Computed values

PET-MAD-S 1.6 (machine-learned potential) predicts that Ta₃Nb₃As₃Sb₂P in No. 5 (at 2 GPa) has a lowest optical phonon at the zone centre (negative if imaginary) of 83.68 cm⁻¹.

r2SCAN predicts that TlInCd2F4Cl2 in I4mm (at 1 GPa) has a lowest optical phonon at the zone centre (negative if imaginary) of 42.98 cm⁻¹.

PET-OMat-S (machine-learned potential) predicts that CsRbCa₂As₂ in No. 99 has a lowest optical phonon at the zone centre (negative if imaginary) of 43.46 cm⁻¹.

r2SCAN predicts that MgPtCuTl in F-43m has a lowest optical phonon at the zone centre (negative if imaginary) of 71.89 cm⁻¹.

r2SCAN predicts that La₄Se₃SCl₄ in No. 6 (+2.4% biaxial strain in the (001) plane) has a lowest optical phonon at the zone centre (negative if imaginary) of 46.67 cm⁻¹, a mean electronic relative permittivity of 6.048 and a long-wavelength refractive index (mean over directions) of 2.459.

r2SCAN gives CsAgCdO₂ in No. 12 a lowest optical phonon at the zone centre (negative if imaginary) of 12.46 cm⁻¹.

PBEsol gives In₂BP₃ in No. 119 (+1.5% uniaxial strain along [001]) a lowest optical phonon at the zone centre (negative if imaginary) of 50.45 cm⁻¹, a mean lattice thermal conductivity at 300 K of 13.58 W/(m K), a lattice thermal conductivity across the c axis at 300 K of 14.94 W/(m K) and a mean lattice thermal conductivity at 300 K with a single isotope of each element of 13.65 W/(m K).

rVV10 predicts that InGa₇Se₆S₂ in No. 156 has a lowest optical phonon at the zone centre (negative if imaginary) of 12.88 cm⁻¹.

r2SCAN gives KLi₂P in No. 225 a lowest optical phonon at the zone centre (negative if imaginary) of 165.4 cm⁻¹.

BEEF-vdW gives RbAgTe in No. 129 a lowest optical phonon at the zone centre (negative if imaginary) of 24.94 cm⁻¹.

PET-MAD-S 1.6 (machine-learned potential) gives Zr₂PdBi₃ in No. 115 (on the lattice of Zr2PdSb3) a lowest optical phonon at the zone centre (negative if imaginary) of 49.12 cm⁻¹.

PET-OMAD-S (machine-learned potential) gives cubic diamond (C) (+2.25% shear strain between [001] and [110]) a lowest optical phonon at the zone centre (negative if imaginary) of 1247 cm⁻¹.

r2SCAN gives RbLiGa₂S₄ in No. 82 (+3% biaxial strain in the (100) plane) a lowest optical phonon at the zone centre (negative if imaginary) of -57.47 cm⁻¹.

MACE-MPA-0 (machine-learned potential) predicts that PbCrF₆ in No. 166 has a lowest optical phonon at the zone centre (negative if imaginary) of -76.92 cm⁻¹.

PBEsol predicts that BaMgB₂O₅ in No. 5 (-1% biaxial strain in the (100) plane) has a lowest optical phonon at the zone centre (negative if imaginary) of 112.8 cm⁻¹.

HSE06+D3 predicts that GeH₃Cl in No. 36 (at 6 GPa) has a lowest optical phonon at the zone centre (negative if imaginary) of 68.15 cm⁻¹.